Ge-Ge + 2F complex at a regular bond near the GeO2/Ge(001) interface, at a depth of 1.1 Å in the Ge from interface 1
functional: HSE06
remark: one site in one model; shallow levels aren't counted
stable charge q for E_V ≤ E_F ≤ E_C of Ge: 0.00 e